formula  symmetry  case  functional  result
tetragonal AgHgCdAlS4  I-4  carriers: electrons  PBEsol, with HSE06's band energies  acoustic-mode share of the resistance to electron transport, to the nearest 5 percent 5 %; conduction-band density-of-states mass from the HSE06 band structure 0.20 m_e
trigonal yttrium oxyselenide  P-3m1  -  PBEsol, with HSE06's band energies  acoustic-mode share of the resistance to electron transport, to the nearest 5 percent 0.00 %; electron transport relaxation time τe 19 fs; electron mobility along the highest-mobility axis (full matrix elements) 53 cm²/Vs; n-type Seebeck coefficient magnitude predicted by that model for 10¹⁸ carriers/cm³ 440 μV/K; conduction-band density-of-states mass from the HSE06 band structure 1.00 m_e; acoustic-phonon contribution to the hole resistivity, to the nearest 5% 10 %
CdGaAsS  R3m  -  PBEsol, with HSE06's band energies  acoustic-mode share of the resistance to electron transport, to the nearest 5 percent 5 %; electron transport relaxation time τe 170 fs; electron mobility along the highest-mobility axis (full matrix elements) 3800 cm²/Vs; n-type Seebeck coefficient magnitude predicted by that model for 10¹⁸ carriers/cm³ 160 μV/K; conduction-band density-of-states mass from the HSE06 band structure 0.09 m_e; ab-plane electron mobility μe for tetragonal, trigonal or hexagonal symmetry 3800 cm²/Vs
cubic SrNd2O4  Fd-3m  -  PBEsol, with HSE06's band energies  acoustic-mode share of the resistance to electron transport, to the nearest 5 percent 0.00 %; electron transport relaxation time τe 21 fs; electron mobility along the highest-mobility axis (full matrix elements) 80 cm²/Vs; n-type Seebeck coefficient magnitude predicted by that model for 10¹⁸ carriers/cm³ 340 μV/K; conduction-band density-of-states mass from the HSE06 band structure 0.45 m_e; n-type weighted mobility μn(md*/m0)^(3/2) 24 cm²/Vs
CsSmO2  P63/mmc  -  PBEsol, with HSE06's band energies  acoustic-mode share of the resistance to electron transport, to the nearest 5 percent 0.00 %; electron transport relaxation time τe 12 fs; electron mobility along the highest-mobility axis (full matrix elements) 50 cm²/Vs; n-type Seebeck coefficient magnitude predicted by that model for 10¹⁸ carriers/cm³ 460 μV/K; conduction-band density-of-states mass from the HSE06 band structure 1.16 m_e; ab-plane electron mobility μe for tetragonal, trigonal or hexagonal symmetry 50 cm²/Vs
hexagonal MgMoN2  P63/mmc  -  PBEsol, with HSE06's band energies  acoustic-mode share of the resistance to electron transport, to the nearest 5 percent 5 %; electron transport relaxation time τe 54 fs; electron mobility along the highest-mobility axis (full matrix elements) 260 cm²/Vs; n-type Seebeck coefficient magnitude predicted by that model for 10¹⁸ carriers/cm³ 540 μV/K; conduction-band density-of-states mass from the HSE06 band structure 2.77 m_e; acoustic-phonon contribution to the hole resistivity, to the nearest 5% 0.00 %
Ca2Ge3O8  C2/m  -  PBEsol, with HSE06's band energies  acoustic-mode share of the resistance to electron transport, to the nearest 5 percent 5 %; electron transport relaxation time τe 35 fs; electron mobility along the highest-mobility axis (full matrix elements) 190 cm²/Vs; n-type Seebeck coefficient magnitude predicted by that model for 10¹⁸ carriers/cm³ 320 μV/K; conduction-band density-of-states mass from the HSE06 band structure 0.39 m_e; n-type weighted mobility μn(md*/m0)^(3/2) 38 cm²/Vs
tetragonal Cd2TeS  I-42d  -  PBEsol, with HSE06's band energies  acoustic-mode share of the resistance to electron transport, to the nearest 5 percent 0.00 %; electron transport relaxation time τe 61 fs; electron mobility along the highest-mobility axis (full matrix elements) 800 cm²/Vs; n-type Seebeck coefficient magnitude predicted by that model for 10¹⁸ carriers/cm³ 210 μV/K; conduction-band density-of-states mass from the HSE06 band structure 0.13 m_e; ab-plane electron mobility μe for tetragonal, trigonal or hexagonal symmetry 770 cm²/Vs